Ca3NP (Pm-3m) | GLLB-SC | calculated E_g^dir 2.428 eV
GeSi3O8 (P2/m), -1% biaxial strain in the (001) plane | HSE06@PBE | calculated E_g^dir 5.718 eV
PbO, atomically thin sheet, uniaxial strain of +2% parallel to the shortest primitive vector | DFT-HSE06 | calculated E_g^dir 3.535 eV
Sn3Ge4SeTe6 (Cm), (001) in-plane biaxial strain of -3% | DFT-HSE06 | calculated E_g^dir 0.618 eV
LiC (Immm), +2% (001) biaxial strain, out-of-plane dimension fixed | HSE06@PBE | calculated E_g^dir 4.796 eV
HfP2S6 (Fdd2), (001) in-plane biaxial strain of -1% | DFT-r2SCAN | calculated E_g^dir 2.753 eV
Cd4Zn2S3Se3 (P3m1) | PBEsol0 | calculated E_g^dir 2.314 eV
NaBiHf2O6 (P4mm) | HSE06@PBE | calculated E_g^dir 4.301 eV
α-WO3 (P4/nmm), [001], [110] shear strain component = +1.5% | GLLB-SC | calculated E_g^dir 2.089 eV [experiment: unstrained WO3 (P21/c): smallest direct gap 3.5 eV (direct optical gap, photoelectrochemical)]
CdMgC2S6 (R-3), (0001) in-plane biaxial strain of +1% | HSE06@PBE | calculated E_g^dir 2.275 eV
Ga3PAsSb (Cm) | GW (G0W0 from PBE) | calculated E_g^dir 0.852 eV
Bi2S3, atomically thin sheet | DFT-PBEsol | calculated E_g^dir 1.382 eV